1. MoO6TaV (space group P-421m, tetragonal): WC density of electronic states g(E) within roughly 0.4 eV on either side of the Fermi level 0.320 states/eV per atom
2. ordered TiTa0.5Nb0.5Al6 (space group P4/mmm, tetragonal), substitutional Hg impurity at the Al site (next to 8 Al and 4 Nb), 2.08% Hg: HSE06 density of electronic states g(E) within roughly 0.4 eV on either side of the Fermi level 0.247 states/eV per atom
3. NiCo2O4 (space group Imma), Mn substituting for Co (6-fold site), 1 in 8: PBEsol (remark: doubtful) density of electronic states g(E) within roughly 0.4 eV on either side of the Fermi level 0.489 states/eV per atom, spin polarization near the Fermi level -73.35 %, net μ_spin per cell 10 Bohr magnetons, largest atomic spin magnetic moment 2.439 Bohr magnetons
4. HfTiVSe6, neutral Se vacancy (next to 1 Hf and 2 Ti) in a sheet, 27-atom cell: HSE06 (remark: doubtful: the average over energy may be far from the value at the Fermi level itself, and can even change the other way) density of electronic states g(E) within roughly 0.4 eV on either side of the Fermi level 0.085 states/eV per atom
5. RuSn2 (space group I4/mcm, tetragonal): PBEsol density of electronic states g(E) within roughly 0.4 eV on either side of the Fermi level 0.673 states/eV per atom, GH 69.67 GPa, Young's modulus E in the Hill approximation 178.6 GPa, elastic stiffness c11 235.8 GPa, elastic stiffness c12 89.10 GPa, elastic stiffness c13 89.22 GPa
6. Mg11PtSr (space group C2/m, monoclinic): HSEsol density of electronic states g(E) within roughly 0.4 eV on either side of the Fermi level 0.427 states/eV per atom
7. L21 Co2FeGe, substitutional Pd impurity at the Co site, 1 in 16: BEEF-vdW density of electronic states g(E) within roughly 0.4 eV on either side of the Fermi level 1.029 states/eV per atom, spin polarization near the Fermi level -64.39 %, net μ_spin per cell 43.84 Bohr magnetons, largest atomic spin magnetic moment 2.879 Bohr magnetons
8. CNNbTi (space group C2/m, monoclinic), substitutional Sn impurity at the Ti site (next to 5 C and 1 N), 1 in 12: HSE06 density of electronic states g(E) within roughly 0.4 eV on either side of the Fermi level 0.275 states/eV per atom
9. famatinite Cu3S4Sb, substitutional Hf impurity at the Sb site, 1 in 4: r2SCAN+SOC density of electronic states g(E) within roughly 0.4 eV on either side of the Fermi level 0.379 states/eV per atom
10. IrSiTa (space group Pnma, orthorhombic): HSE06 density of electronic states g(E) within roughly 0.4 eV on either side of the Fermi level 0.173 states/eV per atom
11. NbS5TeW2 (space group Cm, monoclinic), substitutional As impurity at the S site (site 2 of 5), 6.67% As: r2SCAN density of electronic states g(E) within roughly 0.4 eV on either side of the Fermi level 0.434 states/eV per atom
12. ZrTe2 (space group P63mc), Y substituting for Zr, 25% Y: HSE06+D3(BJ) density of electronic states g(E) within roughly 0.4 eV on either side of the Fermi level 0.245 states/eV per atom
13. Mg2PdIn (space group P4/mmm): HSE06 density of electronic states g(E) within roughly 0.4 eV on either side of the Fermi level 0.256 states/eV per atom
14. Zr2RuPd (space group P4/mmm), Ag substituting for Ru, 1 in 8: LDA density of electronic states g(E) within roughly 0.4 eV on either side of the Fermi level 0.883 states/eV per atom
15. HfCoAl (space group P31m): r2SCAN+rVV10 density of electronic states g(E) within roughly 0.4 eV on either side of the Fermi level 0.644 states/eV per atom
16. Ag4GeSb3Te8 (space group R-3m, rhombohedral), neutral Ge-on-Te antisite defect (next to 3 Ag and 3 Sb), 32-atom cell: r2SCAN density of electronic states g(E) within roughly 0.4 eV on either side of the Fermi level 0.332 states/eV per atom
17. AgNiTi (space group I4mm, tetragonal), substitutional Au impurity at the Ni site, 1 in 9: OFR2 density of electronic states g(E) within roughly 0.4 eV on either side of the Fermi level 0.499 states/eV per atom
18. Zr2Si (space group I4/mcm): HISS density of electronic states g(E) within roughly 0.4 eV on either side of the Fermi level 0.342 states/eV per atom
19. Al4Ni2PtRu (space group P4mm, tetragonal), neutral missing Pt atom, 32-atom cell: vdW-DF-cx density of electronic states g(E) within roughly 0.4 eV on either side of the Fermi level 0.406 states/eV per atom
20. Al4Co2NbRu3 (space group P4mm, tetragonal), neutral missing Ru atom (next to 8 Al, 2 Co and 4 Ru), 40-atom cell: PBEsol density of electronic states g(E) within roughly 0.4 eV on either side of the Fermi level 0.603 states/eV per atom
21. Ag2Co5Ni (space group Cm, monoclinic), neutral missing Co atom (site 2 of 5), 24-atom cell: r2SCAN density of electronic states g(E) within roughly 0.4 eV on either side of the Fermi level 0.848 states/eV per atom, spin polarization near the Fermi level -68.17 %, net μ_spin per cell 28.19 Bohr magnetons, largest atomic spin magnetic moment 1.965 Bohr magnetons
22. Co2La (space group Fd-3m, cubic): PBEsol density of electronic states g(E) within roughly 0.4 eV on either side of the Fermi level 1.472 states/eV per atom, largest atomic spin magnetic moment 0.203 Bohr magnetons
23. Al6Co5 (space group C2/m, monoclinic), substitutional Pt impurity at the Co site (14-fold site), 1 in 15: HISS density of electronic states g(E) within roughly 0.4 eV on either side of the Fermi level 0.230 states/eV per atom
24. As2Cu6PS7 (space group Pm, monoclinic), far pair: WC density of electronic states g(E) within roughly 0.4 eV on either side of the Fermi level 0.311 states/eV per atom